Simulation summary

Within DFT-r2SCAN, tetragonal-phase MoSi2(110) / TiN(111) (Ti-terminated) coincidence interface containing interstitial F (energetically preferred site, 0.71 nm² of interface per solute atom, 4:9 surface cells matched at 0.1°, mismatch strain of 0.9% and 0.6% taken up by TiN) (remark: an idealized interface, with no sites tried inside the TiN) is found to have a closest F-Ti separation at the solute atom of 2.01 Å, a closest F-Mo separation at the solute atom of 2.08 Å, a closest F-N separation at the solute atom of 2.52 Å, a closest F-Si separation at the solute atom of 2.56 Å, a Bader charge of the F solute of -0.82 e and a Voronoi volume of the F solute of 10.0 Å3. F at the Mo(001)/TiN(001) coincidence interface (energetically preferred site, 0.79 nm² of interface per solute atom, 8:9 surface cells matched at 45°, mismatch strain of -0.7% and -0.7% taken up by TiN) was studied in DFT-r2SCAN (remark: an idealized interface, with no sites tried inside the TiN), where its closest F-Ti separation at the solute atom equals 2.11 Å, its closest F-Mo separation at the solute atom equals 2.32 Å, its closest F-N separation at the solute atom equals 2.59 Å, its Bader charge of the F solute equals -0.82 e and its Voronoi volume of the F solute equals 15.7 Å3. interstitial F at the (113) twin boundary in C54 TiSi2 (most stable site, one solute atom per 0.72 nm², with a the shortest axis and c the longest) was studied in DFT-r2SCAN, where its closest F-Ti separation at the solute atom equals 1.97 Å, its Bader charge of the F solute equals -0.83 e and its Voronoi volume of the F solute equals 13.0 Å3.